First-principles data

compound, space group, case, functional, remark, result
ordered Ge0.5Sn0.5O2, #173, -, DFT (PBEsol), -, direction-averaged hole mass mh (harmonic mean) 3.276 m0
ordered MgGe0.5Si0.5O3, #146, -, PBE+U, -, direction-averaged hole mass mh (harmonic mean) 2.264 m0
ordered Cs0.5Li0.5NbO3, #123, -, DFT (PBEsol), doubtful, direction-averaged hole mass mh (harmonic mean) 0.938 m0
La3Y3TaNbO14, #1, +1.6% biaxial strain in the (001) plane, DFT (PBEsol), -, "direction-averaged hole mass mh (harmonic mean) 2.035 m0; strain energy per atom 4.658 meV/atom; average in-plane normal stress (+ tensile, − compressive) 3.477 GPa"